Computed values

Compound	Symmetry	Theory	Remark	E_form [eV/atom]
Cd₃SeTe₂	P-3m1, trigonal	r²SCAN	doubtful: it includes the strain energy of another functional's geometry	-0.46
CsNa₂PSe₄	I-42m, tetragonal	LDA	-	-0.78
CoNiAgAl₃	I4/mmm, tetragonal	HSE	doubtful: it includes the strain energy of another functional's geometry	-0.36
Ti₂Co₄AlIr	P4/mmm, tetragonal	GGA-PBEsol	-	-0.50
MgZn₃Hf₄N₈	C2, monoclinic	HSE	-	-1.13
NiPtCuAl5	P4mm	LDA	doubtful: it includes the strain energy of another functional's geometry	-0.46
Nb₆ZnBi₂	P-62m, hexagonal	PET-MAD-S 1.6 (machine-learned potential)	-	0.09
C₁₃P₂	R-3m, rhombohedral	PET-MAD-S 1.6 (machine-learned potential)	-	0.79
LaReIn5	P4/mmm	r²SCAN	-	-0.20
Ti₈AgAuGa₆	I4/mmm, tetragonal	MACE-MPA-0 (machine-learned potential)	-	-0.41
C₆H₁₂Se₂	P-1, triclinic	r²SCAN	doubtful: it includes the strain energy of another functional's geometry	-0.11
HgIn2O4	Fd-3m	BEEF-vdW	-	-1.23
Heusler ZrRu₂Sn	-	r²SCAN	-	-0.66
Fe₃Pt₂Co₅	P4/mmm, tetragonal	SevenNet-l3i5 (machine-learned potential)	-	-0.10
MgAg₅P	P4/mmm, tetragonal	MS-B86bl	-	-0.01
RbTaBr₃	P6₃/mmc, hexagonal	WC	doubtful: it includes the strain energy of another functional's geometry	-1.05
BeHgGe₂P₄	Ama2, orthorhombic	GGA-PBEsol	-	-0.08
Mn₄Fe₇RhSi₄	P-43m, cubic	GGA-PBEsol	-	-0.41
Ru4RhNi	P3m1	LDA	doubtful: it includes the strain energy of another functional's geometry	0.07
Ti₃TaC₂N₂	R-3m, rhombohedral	r²SCAN	doubtful: it includes the strain energy of another functional's geometry	-1.45
WTaSe₄	Cmm2, orthorhombic	rSCAN	doubtful: it includes the strain energy of another functional's geometry	-0.76
CaLa₂O₄	Cmcm, orthorhombic	HSE	-	-3.27
MnAu₆Ag₂	C2/m, monoclinic	HSE	doubtful: it includes the strain energy of another functional's geometry	-0.16
Pt4Co2PdNi	Amm2	r²SCAN	-	-0.06